First-principles data

formula & case & functional & remark & result \\
\hline
amorphous multicomponent oxide with In, Ga and Zn cations in a mole ratio of 4:2:3 & H on metal at an O vacancy holding one H (charge -1; with two electrons trapped on metals) & HSE06 on r2SCAN geometries & such values missed their lab check, which had only other elements; a learned potential made the glass; most sites may ionize in a larger cell; some sites include a lasting rearrangement of the glass; most sites are probably less stable than at charge +1 & mean magnitude of the ²H quadrupolar coupling constant C_Q over 23 sites 0.061 MHz; min. absolute ²H QCC (C_Q, 23 sites) 0.027 MHz; largest absolute ²H quadrupole coupling constant C_Q among 23 sites 0.091 MHz; ²H NQCC (C_Q) magnitude scatter (1σ, N = 23 sites) 0.017 MHz; size of the quadrupole coupling C_Q of ²H, mean over the 3 sites where it's bonded to 1 Ga 0.077 MHz; ²H NQCC magnitude abs(C_Q), averaged over the 5 sites where it is bonded to 1 Ga and 1 Zn 0.065 MHz \\
amorphous multicomponent oxide with In, Ga and Zn cations in a mole ratio of 2:3:1 & hydroxyl's H at interstitial H (charge -1; with two electrons trapped on metals) & DFT-r2SCAN & such values missed their lab check, which had only other elements; a learned potential made the glass; some sites may ionize in a larger cell; some sites aren't minima in HSE06; some sites include a lasting rearrangement of the glass; most sites are probably less stable than at charge +1 & mean magnitude of the ²H quadrupolar coupling constant C_Q over 34 sites 0.223 MHz; min. absolute ²H QCC (C_Q, 34 sites) 0.115 MHz; largest absolute ²H quadrupole coupling constant C_Q among 34 sites 0.294 MHz; ²H NQCC (C_Q) magnitude scatter (1σ, N = 34 sites) 0.049 MHz; size of the quadrupole coupling C_Q of ²H, mean over the 3 sites where its O is bonded to 2 Ga 0.226 MHz; arithmetic mean of the ²H C_Q magnitudes at the 6 sites where the O carrying the H is bound to 2 In and 1 Ga 0.226 MHz \\
amorphous multicomponent oxide with In, Ga and Zn cations in a mole ratio of 2:1:3 & hydroxyl's H at interstitial H (charge +1) & HSE06 on r2SCAN geometries & such values missed their lab check, which had only other elements; a learned potential made the glass; some sites include a lasting rearrangement of the glass & size of the quadrupole coupling C_Q of ²H (mean over the 5 sites where its O is bonded to 1 In, 1 Ga and 1 Zn) 0.250 MHz; arithmetic mean of the ²H C_Q magnitudes at the 5 sites where the O carrying the H is bound to 1 In and 2 Zn 0.203 MHz; size of the quadrupole coupling C_Q of ²H, mean over the 5 sites where its O is bonded to 3 Zn 0.230 MHz \\
a-InGaO (In:Ga = 1:5) & H on metal at an O vacancy holding two H (charge +2) & HSE06 on r2SCAN geometries & such values missed their lab check, which had only other elements; a learned potential made the glass; some sites include a lasting rearrangement of the glass & mean magnitude of the ²H quadrupolar coupling constant C_Q over 9 sites 0.070 MHz; min. absolute ²H QCC (C_Q, 9 sites) 0.041 MHz; largest absolute ²H quadrupole coupling constant C_Q among 9 sites 0.083 MHz; ²H NQCC (C_Q) magnitude scatter (1σ, N = 9 sites) 0.013 MHz \\
amorphous multicomponent oxide with In, Ga and Zn cations in a mole ratio of 3:2:1 & H on metal at an O vacancy holding one H (charge -1; with two electrons trapped on metals) & HSE06 on r2SCAN geometries & such values missed their lab check, which had only other elements; a learned potential made the glass; most sites may ionize in a larger cell; some sites include a lasting rearrangement of the glass; most sites are probably less stable than at charge +1 & mean magnitude of the ²H quadrupolar coupling constant C_Q over 32 sites 0.066 MHz; min. absolute ²H QCC (C_Q, 32 sites) 0.024 MHz; largest absolute ²H quadrupole coupling constant C_Q among 32 sites 0.105 MHz; ²H NQCC (C_Q) magnitude scatter (1σ, N = 32 sites) 0.016 MHz; size of the quadrupole coupling C_Q of ²H, mean over the 3 sites where it's bonded to 2 Ga 0.070 MHz; ²H NQCC magnitude abs(C_Q), averaged over the 7 sites where it is bonded to 1 Ga and 1 Zn 0.079 MHz \\
amorphous InGaZnO4 of low density (4.75 g/cm³) & hydroxyl's H at interstitial H (charge +1) & DFT-r2SCAN & such values missed their lab check, which had only other elements; a learned potential made the glass; some sites aren't minima in HSE06; some sites include a lasting rearrangement of the glass & mean magnitude of the ²H quadrupolar coupling constant C_Q over 33 sites 0.255 MHz; min. absolute ²H QCC (C_Q, 33 sites) 0.116 MHz; largest absolute ²H quadrupole coupling constant C_Q among 33 sites 0.312 MHz; ²H NQCC (C_Q) magnitude scatter (1σ, N = 33 sites) 0.048 MHz \\
a-GaZnO (Ga:Zn = 2:1) & H on metal at an O vacancy holding two H (charge +2) & DFT-r2SCAN & such values missed their lab check, which had only other elements; a learned potential made the glass; some sites include a lasting rearrangement of the glass & mean magnitude of the ²H quadrupolar coupling constant C_Q over 8 sites 0.074 MHz; min. absolute ²H QCC (C_Q, 8 sites) 0.057 MHz; largest absolute ²H quadrupole coupling constant C_Q among 8 sites 0.093 MHz; ²H NQCC (C_Q) magnitude scatter (1σ, N = 8 sites) 0.012 MHz; size of the quadrupole coupling C_Q of ²H, mean over the 4 sites where it's bonded to 2 Ga 0.067 MHz; ²H NQCC magnitude abs(C_Q), averaged over the 4 sites where it is bonded to 1 Ga and 1 Zn 0.081 MHz \\
amorphous In-Zn oxide (In:Zn = 1:1) & hydroxyl's H at interstitial H (charge +1) & HSE06 on r2SCAN geometries & such values missed their lab check, which had only other elements; a learned potential made the glass; some sites aren't minima in HSE06; some sites include a lasting rearrangement of the glass & arithmetic mean of the ²H C_Q magnitudes at the 6 sites where the O carrying the H is bound to 1 In and 2 Zn 0.235 MHz; size of the quadrupole coupling C_Q of ²H, mean over the 4 sites where its O is bonded to 3 Zn 0.202 MHz \\
amorphous In-Ga-Zn oxide (In:Ga:Zn = 5:1:6) & hydroxyl's H at interstitial H (charge -1; with two electrons trapped on metals) & LAK on r2SCAN geometries & such values missed their lab check, which had only other elements; a learned potential made the glass; most sites may ionize in a larger cell; some sites aren't minima in HSE06; most sites include a lasting rearrangement of the glass; most sites are probably less stable than at charge +1 & mean magnitude of the ²H quadrupolar coupling constant C_Q over 31 sites 0.245 MHz; min. absolute ²H QCC (C_Q, 31 sites) 0.149 MHz; largest absolute ²H quadrupole coupling constant C_Q among 31 sites 0.296 MHz; ²H NQCC (C_Q) magnitude scatter (1σ, N = 31 sites) 0.042 MHz; arithmetic mean of the ²H C_Q magnitudes at the 6 sites where the O carrying the H is bound to 2 In and 1 Zn 0.234 MHz; size of the quadrupole coupling C_Q of ²H (mean over the 4 sites where its O is bonded to 1 In, 1 Ga and 1 Zn) 0.258 MHz \\
amorphous multicomponent oxide with In, Ga and Zn cations in a mole ratio of 5:1:3 & H on metal at an O vacancy holding one H (charge +1) & HSE06 on r2SCAN geometries & such values missed their lab check, which had only other elements; a learned potential made the glass; some sites aren't minima in HSE06; some sites include a lasting rearrangement of the glass & ²H NQCC magnitude abs(C_Q), averaged over the 3 sites where it is bonded to 1 In and 1 Zn 0.058 MHz \\
a-GaZnO (Ga:Zn = 1:5) & hydroxyl's H at an O vacancy holding two H (charge +2) & LAK on r2SCAN geometries & such values missed their lab check, which had only other elements; a learned potential made the glass; some sites include a lasting rearrangement of the glass & mean magnitude of the ²H quadrupolar coupling constant C_Q over 7 sites 0.276 MHz; min. absolute ²H QCC (C_Q, 7 sites) 0.199 MHz; largest absolute ²H quadrupole coupling constant C_Q among 7 sites 0.305 MHz; ²H NQCC (C_Q) magnitude scatter (1σ, N = 7 sites) 0.037 MHz \\
a-InZnO (In:Zn = 2:1) & hydroxyl's H at interstitial H (charge -1; with two electrons trapped on metals) & DFT-r2SCAN & such values missed their lab check, which had only other elements; a learned potential made the glass; most sites may ionize in a larger cell; some sites aren't minima in HSE06; most sites include a lasting rearrangement of the glass; most sites are probably less stable than at charge +1 & mean magnitude of the ²H quadrupolar coupling constant C_Q over 33 sites 0.248 MHz; min. absolute ²H QCC (C_Q, 33 sites) 0.196 MHz; largest absolute ²H quadrupole coupling constant C_Q among 33 sites 0.306 MHz; ²H NQCC (C_Q) magnitude scatter (1σ, N = 33 sites) 0.027 MHz; size of the quadrupole coupling C_Q of ²H, mean over the 6 sites where its O is bonded to 2 In 0.250 MHz; arithmetic mean of the ²H C_Q magnitudes at the 7 sites where the O carrying the H is bound to 2 In and 1 Zn 0.248 MHz \\
amorphous multicomponent oxide with In, Ga and Zn cations in a mole ratio of 2:1:2 & H on metal at an O vacancy holding two H (charge +2) & HSE06 on r2SCAN geometries & such values missed their lab check, which had only other elements; a learned potential made the glass; some sites aren't minima in HSE06; some sites include a lasting rearrangement of the glass & mean magnitude of the ²H quadrupolar coupling constant C_Q over 7 sites 0.056 MHz; min. absolute ²H QCC (C_Q, 7 sites) 0.031 MHz; largest absolute ²H quadrupole coupling constant C_Q among 7 sites 0.076 MHz; ²H NQCC (C_Q) magnitude scatter (1σ, N = 7 sites) 0.017 MHz \\